Computed values

## delafossite LaCuO2 (#166)
r²SCAN results
sum of the elastic compliance constants s11 and s12 at 0 K: 5.91 1/TPa
compliance coefficient S13 (0 K): -2.25 1/TPa
compliance coefficient S33 (0 K): 6.68 1/TPa

## BaBi6O4(PO4)4 (#2)
r²SCAN results
hull distance: 0.0 meV/atom
energy of cohesion: 4.87 eV atom⁻¹
calculated density: 7.00 g/cm^3
SOC-corrected formation energy: -1.994 eV atom⁻¹

## ScIrSi (#62)
r2SCAN + spin-orbit coupling results
remark: The undoped crystal's own electrons and holes change the coefficient by 10 μV/K or more up to 10²¹ per cm³ at 300 K, up to 10²¹ at 600 K and up to 10²¹ at 900 K, and the second set's often at heavier doping and lower temperature too. Those values, of which some even have their sign reversed, hang on the overlap, and on giving electrons and holes the same relaxation time. HSE06 gives these bands no gap
thermoelectric power of the undoped crystal at 300 K: -7 μV K⁻¹
thermoelectric power of the undoped crystal at 600 K: -10 μV K⁻¹
thermoelectric power of the undoped crystal at 900 K: -11 μV K⁻¹

## SrPtSb (#187)
r2SCAN+rVV10 results
thermal expansion coefficient along the a axis at 300 K: 5.7 10⁻⁶/K
thermal expansion coefficient along the b axis at 300 K: 5.7 10⁻⁶/K
lattice thermal expansion coefficient (1/c)(dc/dT) at 300 K: 25.0 10⁻⁶/K

## Mg3PN (#127)
r²SCAN results
remark: has imaginary modes
most imaginary phonon frequency: -62 cm^-1
ω_max: 652 cm^-1
highest zone-centre LO frequency: 652 cm^-1

## KBS2 (R-3c), holes
HSE06 + spin-orbit coupling results
Seebeck coefficient at 300 K and a carrier concentration of 1e+18 cm⁻³: 541 μV K⁻¹
Seebeck coefficient at 300 K and a carrier concentration of 1e+19 cm⁻³: 344 μV K⁻¹
Seebeck coefficient at 300 K and a carrier concentration of 1e+20 cm⁻³: 163 μV K⁻¹
Seebeck coefficient at 300 K and a carrier concentration of 1e+21 cm⁻³: 39 μV K⁻¹

## MgAlF5·2H2O (#74)
r²SCAN results
Fröhlich α (electrons): 3.24
stabilisation energy of the electron polaron: 248 meV
electron polaron mass: 1.1 m₀
average LO phonon energy: 73 meV

## MgZrPt2Bi2 (#122), evaluated at temperature T = 300 K
r²SCAN results
remark: metallic, and in good metals electrons carry most of the heat; the lattice part leaves out scattering by electrons, so may be too high
a-axis phonon thermal conductivity κph: 4.9 W/(m·K)
b-axis lattice thermal conductivity: 4.9 W/(m·K)
κ_lat (c axis): 4.6 W/(m·K)